trigonal PdAuNiSn2 (P3m1), (11-20) face, 6.5 Å thick
functional: DFT-HSE06
remark: doubtful: it includes the strain energy of another functional's geometry
surface energy: 0.92 J m-2

orthorhombic CaLa2Ni2 (Cmmm), (100) face, 8.3 Å thick
functional: PET-OMat-S (machine-learned potential)
surface energy: 0.59 J m-2

FeCr2S4 (C2/m), (001) surface, 15.3 Å film
functional: CHGNet 0.3.0 (machine-learned potential)
surface energy: 1.28 J m-2

PdCu3 (I4/mmm), (100) surface, 9.2 Å film
functional: DFT-PBEsol
surface energy: 1.84 J m-2